PBEsol+D3(BJ) gives Na2Al2As3 [P21/c] (+2.4% biaxial strain in the (010) plane) a calculated minimum direct energy gap of 1.231 eV.
HSE06+D3 gives Na2H16SO12 [P-1] ((001) biaxial strain, ε_∥ = +2.25%, ε_⊥ = 0) a calculated minimum direct energy gap of 6.927 eV.
SCAN0 gives CsMg3ZnPAs2 [Pmm2] a calculated minimum direct energy gap of 2.686 eV and a median optical transition energy of 5.732 eV.
HSEsol predicts that C18H12N2S2 [P-1] has a calculated minimum direct energy gap of 1.267 eV.